compound & symmetry & system & theory & remark & result & lab value \\
\hline
orthorhombic ClNaO4 & #63 & - & PBE0@PBE & - & calculated maximum gap around the Fermi energy 8.563 eV; calculated E_LUMO − E_HOMO 8.563 eV & - \\
O6Ti5Zr & #174 & - & WC & - & electronic DOS in a window of about ±0.4 eV centered on the Fermi energy 0.200 states/eV per atom & - \\
manganese aluminum oxide spinel & #227 & - & SCAN & - & highest spin magnetic moment among all atomic sites 4.444 μB & ordered moment 3.58 μB (spinel, for Mn, 4.2 K, tetrahedral site, inversion 0.042, not corrected for inversion, neutron diffraction) \\
ordered Sn0.2Ge0.8Te & #8 & - & GLLB-SC & - & mh* (harmonic average over directions) 0.070 m0 & - \\
gallium monosulfide & - & v_S^0 defect in a sheet, supercell of 36 atoms & HSE06@PBE & doubtful & valence band maximum below the vacuum level 6.22 eV & - \\
Ba2P & #166 & (10-11)-oriented surface, 7.8 Å thick film & MS2 & - & electron work function 2.04 eV & - \\
Ga2H2Sr & #164 & v_Sr^0 defect, supercell of 40 atoms & DFT-PBEsol & - & electronic DOS in a window of about ±0.4 eV centered on the Fermi energy 0.147 states/eV per atom & - \\
IrPt4 & #87 & (001)-oriented surface, 5.9 Å thick film & DFT-PBE & - & average nearest-neighbor distance 2.712 angstrom; vertical distance between the film's topmost and bottommost nuclei 3.847 angstrom; shortest interatomic distance 2.689 angstrom & - \\
RuNi & P4/mmm & - & DFT-PBE & - & lattice parameter a 2.595 angstrom; c-axis length 3.673 angstrom; calculated density 10.72 g/cc; average nearest-neighbor distance 2.595 angstrom; shortest interatomic distance 2.595 angstrom & - \\
ordered NbAs0.5P0.5 & #7 & (010)-oriented surface, 14.3 Å thick film & r²SCAN+D3(BJ)-ATM & - & conduction band minimum below the vacuum level 3.96 eV & - \\
Al3In3S2Se4 & - & 2D sheet & SCAN & doubtful & conduction band minimum below the vacuum level 3.95 eV & - \\
tr3-calcium disilicide & - & (11-20)-oriented surface, 5.7 Å thick film & vdW-DF & - & surface energy per unit area 1.06 J/m2 & - \\
C49 hafnium disilicide & - & (001)-oriented surface, 5.5 Å thick film & DFT (r2SCAN) & doubtful: it includes the strain energy of another functional's geometry & surface energy per unit area 1.73 J/m2 & - \\
Sb2InGaSe4Te2 & Cm & - & DFT (LDA) & - & formation energy from the elements -0.30 eV per atom & - \\
magnesia & - & thin film exposing the (110) face, ca. 14 Å thick & DFT (LDA) & - & conduction band minimum below the vacuum level 2.58 eV & - \\
ordered Mg0.25Cd0.25Zn0.5O & #156 & - & MACE-MPA-0 (machine-learned potential) & - & frequency of the lowest Γ-point optical mode (negative values denote imaginary frequencies) 49.10 cm^-1 & - \\